First-principles data

At the hybrid DFT (HSE06) level, tin substituting for silicon (SnSi) (site 1 of 7) in 21R-silicon carbide (14.3% Sn substitution) shows a length of lattice vector a of 3.143 Å, a cell parameter along the c axis of 54.18 Å, a mean distance between the dopant and its 4 nearest neighbours of 2.074 Å and a relative variation of the volume per atom of 7.329 %.